Q: What does DFT-r2SCAN give for a (010)-oriented surface of orthorhombic BaTeSe (Imm2) (t_film = 11.0 Å)?
A: The density of states within about 0.2 eV of the Fermi level is 0.354 states/eV per atom.

Task: estimate the r²SCAN+SOC result for a (11-20)-oriented surface of rhombohedral Hf2InN (R3m) (t_film = 6.4 Å).
Answer: work function 3.44 eV

Q: What does DFT-r2SCAN give for a (001)-oriented surface of trirutile-type NiTa2O6 (t_film = 9.0 Å)?
A: The ionization energy is 7.07 eV.

Q: What does MACE-MPA-0 (machine-learned potential) give for the V_Mn (q = 0) defect in tetragonal Hf3MnIr2 (P4/mmm) (24-atom supercell, referenced to the pure elements)?
A: The defect formation energy is 1.44 eV.